Calculated properties

The (100) surface of Eu2CN2Cl2 (C2/m) (14.2 Å film) was studied in r2SCAN, where its magnetic moment equals 2.00 μB per atom. Within PBEsol+SOC, the (110) surface of TaVRuAl (F-43m) (4.4 Å film) is found to have a magnetic moment of 0.58 μB per atom.